{"formula": "Bi4PO4I", "sg": "#12", "xc": "r²SCAN", "hole mass (harmonic mean over directions) [m_e]": 0.728}
{"formula": "Li2MnNb3O8", "sg": "#160", "xc": "GGA-PBEsol", "formation energy [eV per atom]": -2.36}
{"formula": "ferroelectric lithium metatantalate", "case": "+1% uniaxial strain along [11-20]", "xc": "GGA-PBEsol", "remark": "doubtful", "hole mass (harmonic mean over directions) [m_e]": 2.295}
{"formula": "AuAlCl4", "sg": "#12", "case": "at 2 GPa", "xc": "GLLB-SC", "electron effective mass [electron masses]": 0.55}